Crystal; Space group; Theory; Density [g/cm³]; Energy above competing phases [meV/atom]; Cohesive energy [eV/atom]; States at Fermi level [per eV per atom]
monoclinic YHf₁₅Ge₁₆; #8; r2SCAN meta-GGA; 11.07; 16; 5.75; 0.21